Computed values

| crystal | symmetry | system | method | remark | result |
|---|---|---|---|---|---|
| Ba₂MgAg₃Zn₄ | #115 | neutral interstitial zinc (Znᵢ), supercell size: 30 atoms, reference: pure elements | PET-OMAD-S (machine-learned potential) | - | formation energy 0.5 eV |
| HfSn₂GeO₈ | #71 | - | SevenNet-0 (machine-learned potential) | - | formation energy -2.1 eV per atom |
| Ba₂Se₃ | #109 | arsenic incorporated on the selenium sublattice (AsSe) (5-fold site), 1 out of 18 | r²SCAN+rVV10 | - | net spin moment of the cell 1 μB; largest spin moment on one atom 0.321 μB |
| TiCo₂P₂ | #164 | - | PET-OMat-S (machine-learned potential) | - | bulk modulus 171 GPa |
| Ag2BiSbSe4 | Imma | (110) surface, 8.6 Å film | r²SCAN | - | electron affinity 4.2 eV |
| TaNb₂Ge₂ | #127 | - | GGA-PBEsol | - | formation energy -0.5 eV per atom |
| NiBi₂O₆ | #136 | - | HSE | doubtful: it includes the strain energy of another functional's geometry | formation energy -0.8 eV per atom |
| Y8Si3Te4Se | R-3m | - | r²SCAN+SOC | - | density of states within about 0.4 eV of the Fermi level 0.275 states/eV per atom |
| ordered AlAs₀.₆₂₅Sb₀.₃₇₅ | #1 | germanium incorporated on the antimony sublattice (GeSb) (site 3 of 3), 1 out of 6 | r²SCAN-L | doubtful: it includes the strain energy of another functional's geometry | substitution energy 0.9 eV |
| CuBiO3 | P21/c | (001) surface, 16.7 Å film | HSE | - | ionization potential 6.3 eV |
| Hf3S2SeTe3 | P31m | sheet, 2 layers | HSE06+D3(BJ) | doubtful: this k-mesh is coarse for a metal | ionization potential 5.0 eV |
| La₂Pd₄AuAl₃ | #115 | - | r²SCAN | - | density of states within about 0.4 eV of the Fermi level 0.584 states/eV per atom |
| D019 Ti₃Sn | - | (101̄0) face, t_film = 10.1 Å | r²SCAN | - | surface energy 1.7 J/m² |
| YCoBN | #129 | neutral interstitial yttrium (Yᵢ), 32 atoms/cell | HSE | - | density of states within about 0.4 eV of the Fermi level 0.194 states/eV per atom |
| RbGaBiH | #156 | - | PET-MAD-S 1.6+D3(BJ) (machine-learned potential) | - | shear modulus (Hill average) 18.81 GPa; Young's modulus (Hill average) 45.60 GPa; elastic constant C11 69.23 GPa; elastic constant C12 17.56 GPa; elastic constant C13 11.38 GPa; elastic constant C33 34.11 GPa |
| VNi₅ | #65 | neutral vacancy on the nickel sublattice (v_Ni) (site 2 of 3), 36 atoms/cell | r²SCAN | - | mean outward shift of the defect site's first shell of neighbours -0.020 Å; largest shift of a host atom 0.041 Å |
| MgYScAl | #216 | - | r²SCAN-L | - | density of states within about 0.4 eV of the Fermi level 0.647 states/eV per atom |
| NiAl₂ | - | (100)-oriented film, ~8 Å slab cut parallel to {100} of the tetragonal parent structure, with In occupying the outermost Al sites | HSE | - | theoretical band gap 0.0 eV |
| EuPd₃ | #221 | - | HSEsol | - | theoretical band gap 0.0 eV |
| Ga5AlP3As3 | P3m1 | neutral As vacancy (site 1 of 3), 36-atom cell, from the pure elements | MACE-MPA-0 (machine-learned potential) | - | formation energy 2.6 eV |
| AsSeCl | #186 | free-standing 2D crystal, 2 monolayers | r²SCAN+D3(BJ) | - | mean distance to the nearest neighbour 2.623 Å; height between the outermost atoms 9.236 Å; mean spacing of the layers 6.151 Å |
| BaFeCuGa₅ | #12 | - | HSE | - | density of states within about 0.4 eV of the Fermi level 0.296 states/eV per atom; spin polarisation near the Fermi level -7.03 %; largest spin moment on one atom 2.828 μB |
| AlGeO₃ | #162 | (112̄0) face, t_film = 4.8 Å | r²SCAN | - | electron affinity 5.1 eV |
| PdIn | #221 | platinum incorporated on the palladium sublattice (PtPd), 1 out of 16 | GGA-PBEsol | - | density of states within about 0.4 eV of the Fermi level 0.345 states/eV per atom |
| La₅Ga₂ | #72 | (010) face, t_film = 15.0 Å | HSE | doubtful: it includes the strain energy of another functional's geometry | surface energy 0.9 J/m² |
| Mg2Rh | P-62m | (10-10) surface, 12.9 Å film | HSE | doubtful: it includes the strain energy of another functional's geometry | surface energy 1.2 J/m² |
| Ni₅AlSe₂ | #139 | free-standing 2D crystal, 3 monolayers | r²SCAN+rVV10 | - | work function 5.0 eV |
| MnIr₂Ni₆ | #2 | (001) face, t_film = 10.8 Å | r²SCAN+rVV10 | not the ground state | density of states within about 0.2 eV of the Fermi level 0.869 states/eV per atom; spin polarisation near the Fermi level -38.17 %; largest spin moment on one atom 3.497 μB |
| Hf₃Zr₂CN₄ | #160 | neutral carbon-on-nitrogen antisite (CN) (site 2 of 4), 30 atoms/cell | SOGGA | - | density of states within about 0.4 eV of the Fermi level 0.259 states/eV per atom |
| MgTi2Rh3 | P4/mmm | neutral Ti vacancy, 24-atom cell, from the pure elements | r²SCAN | - | formation energy 2.4 eV |
| TaMoAs₄ | #10 | - | MACE-MPA-0 (machine-learned potential) | - | volume 18 Å³ per atom |
| Zr₂TiV₃N₈ | #8 | - | PET-OMat-S (machine-learned potential) | - | highest zone-centre vibration of the computed cell 704.1 cm⁻¹ |